Calculated properties

Within PBEsol on HSE06 geometries, a carbon interstitial defect in Si (charge +1, spin 1/2, about C2v symmetry, nucleus: Si with 1 C at 1.85 Å and 3 Si at 2.34 to 2.45 Å, 1.85 Å from the atom with the most spin, mean of 2 alike) (remark: another electronic state than HSE06's; the isotropic part lacks core polarization) is found to have a Fermi-contact hyperfine coupling a for silicon-29 of 8.43 MHz and an anisotropic ²⁹Si hyperfine constant b (A∥ = a + 2b) of 0.73 MHz.
The etch step (*O)SiF3 + COF2(g) → *OCOF + SiF4(g) (COF2 breaking the last Si-O back bond; once the site has reacted with 1 HF) on α-quartz SiO2(0001) with 9.7 × 10¹⁴ F atoms/cm² (A_cell = 1.44 nm²) was studied in transition-state theory on RPBE//r²SCAN+rVV10 (remark: r2SCAN+rVV10 missed its lab check on barriers), where its log10 of the forward rate per vacant site (s⁻¹) from the gas at a reactant partial pressure of 1 Torr and 25 °C equals -65.3, its log10 of the forward rate per vacant site (s⁻¹) from the gas at a reactant partial pressure of 1 Torr and 250 °C equals -37.7 and its log10 of the forward rate per vacant site (s⁻¹) from the gas at a reactant partial pressure of 1 Torr and 600 °C equals -22.8.
The etch step *MoOF + *F → MoOF2(g) (the Mo is an adatom, and takes F from the terrace) on Mo(110) with 0.9 F/nm² on the terrace (1.12 nm² slab cell) was studied in transition-state theory on RPBE//r²SCAN+rVV10 (remark: not checked against measurements; the products lie above the transition state), where its log10 of the rate coefficient for barrier crossing in s⁻¹ at 25 °C equals 2.0, its log10 of the rate coefficient for barrier crossing in s⁻¹ at 250 °C equals 6.8 and its log10 of the rate coefficient for barrier crossing in s⁻¹ at 600 °C equals 9.3.
Within r²SCAN ΔSCF, a Ga atom (neighbours O at 1.79, 1.82, 1.83 and 1.96 Å; nearest metal Zn at 3.17 Å; 2.59 Å from the defect) at interstitial H (charge +1; as a hydroxyl; nearest metals Zn at 2.5 Å, In at 2.6 Å, Ga at 2.6 Å, Zn at 2.6 Å and Zn at 2.8 Å) in low-density a-InGaZnO4 model with ρ = 4.75 g·cm⁻³ (remark: not checked against measurements; a learned potential made the glass; includes a lasting rearrangement of the glass; without the cell's charged background, about 0.2 eV higher per unit of positive charge) is found to have a Ga 2p chemical shift in binding energy, referenced to the average of all Ga sites in the defect-free film of -0.09 eV.
Within r²SCAN+rVV10, a free-standing (101) slab of tetragonal (P42/nmc) HfO2 with 5 cation layers (clean surfaces, relaxed under symmetry constraints at biaxial strain ε = +3%, indices of the 3.6 × 3.6 × 5.2 Å bulk cell) (remark: the same calculation in HSE06 missed its lab check; keeps its phase only while its symmetry is held; the k-mesh can miss a band edge) is found to have an ionisation energy I from bulk Ev (mean of top and bottom faces) of 7.45 eV.
An In atom (with a share of the trapped electrons; neighbours O at 2.18, 2.19, 2.23 and 2.34 Å; nearest metal Ga at 2.60 Å; 2.74 Å from the defect) at interstitial H (charge -1; as a hydroxyl; nearest metals Ga at 2.4 Å, Ga at 2.4 Å, Ga at 2.5 Å, In at 2.7 Å and In at 2.9 Å) in a-InGaZnO (In:Ga:Zn = 1:4:1) was studied in DFT (r2SCAN) (remark: not checked against measurements; a learned potential made the glass; metals trap two of the electrons, and in HSE06 such forms are almost never as stable as charge +1; includes a lasting rearrangement of the glass; without the cell's charged background, about 0.2 eV higher per unit of positive charge; with the core hole its sign may differ), where its initial-state chemical shift of the In 1s binding energy from its mean in the defect-free film equals 0.45 eV and its initial-state contribution to the In 1s binding energy shift, referenced to the same atom with no defect present equals 0.23 eV.
CHOH* on Ru(0001) at an EtCp precoverage of 1.3 nm⁻² (slab cell with a surface area of 1.59 nm²) was studied in r²SCAN+rVV10//rev-vdW-DF2 (remark: the same calculation in rev-vdW-DF2 missed its lab check on clean surfaces; an adsorbed state may be short-lived), where its formation energy relative to CH4(g), H2O(g) and H2(g) equals 1.34 eV.
Within PBE0-D3(BJ), the gas-phase reaction BCl2(NEtMe) → BCl(NEtMe) + Cl (remark: not checked against measurements) is found to have a bond strength as the dissociation enthalpy at T = 298 K of 493.9 kJ mol⁻¹ and a ΔrS(298 K, 1 bar) of 143 J/(mol K).